formula & case & functional & remark & formation energy at charge +1 [eV] \\
\hline
substitutional Cl at the O site in amorphous InGaZnO4 quenched at 3 K/ps & O site with Zn–O = 1.98 Å and In–O = 2.15, 2.17, 2.19 Å before defect formation, EF = E_CBM, chemical potentials from ½Cl2 and ½O2 & HSE06 (relaxed in HSE06) & a learned potential made the glass; not checked against measurements; one site in one model & 2.09 \\